- BaSi₂O₅ (P2₁/c), point defect Hᵢ: r²SCAN binding energy Eb of one inserted H atom -2.33 eV, relaxation volume of one H interstitial 2.2 Å3, total magnetic moment of the cell with one extra H atom relative to the pristine cell 1 μ_B
- Ca₄La₆IrPd₃₉Al₁₀ (Pmmm), point defect Hᵢ: r²SCAN binding energy Eb of one inserted H atom 0.71 eV, relaxation volume of one H interstitial 3.3 Å3
- C40 NbGe₂, point defect Hᵢ: revTPSS (remark: in a cell of 9 atoms) binding energy Eb of one inserted H atom -0.90 eV, relaxation volume of one H interstitial 3.5 Å3
- Tm3Al5O12 (Pm), interstitial H: r²SCAN (remark: 4f moments left out) binding energy Eb of one inserted H atom -2.13 eV, relaxation volume of one H interstitial 5.1 Å3, total magnetic moment of the cell with one extra H atom relative to the pristine cell 1 μ_B
- LiHg₃₃Ga₃Se₃₆ (P31m), point defect Hᵢ: r2SCAN+rVV10 binding energy Eb of one inserted H atom -0.50 eV, relaxation volume of one H interstitial -11.9 Å3, total magnetic moment of the cell with one extra H atom relative to the pristine cell 0.00 μ_B
- In₄SbTe₃ (I4/mmm), point defect Hᵢ: r2SCAN+rVV10 binding energy Eb of one inserted H atom -0.73 eV, relaxation volume of one H interstitial 10.3 Å3, total magnetic moment of the cell with one extra H atom relative to the pristine cell 0.00 μ_B
- Na₉CaZr₂₄N₃₆ (Pm), point defect Hᵢ: r²SCAN binding energy Eb of one inserted H atom 2.02 eV, relaxation volume of one H interstitial -1.5 Å3, total magnetic moment of the cell with one extra H atom relative to the pristine cell 0.00 μ_B
- Fe₅CoGa₂ (P4/mmm), point defect Hᵢ: r²SCAN binding energy Eb of one inserted H atom -0.03 eV, relaxation volume of one H interstitial 2.4 Å3, total magnetic moment of the cell with one extra H atom relative to the pristine cell 0.34 μ_B, decrease in total magnetic moment on adding one H atom -0.34 μ_B